DFT results

1. chalcopyrite CuGaTe2 in I-42d, (110) surface: r²SCAN+rVV10 E_surf 0.5 J m⁻²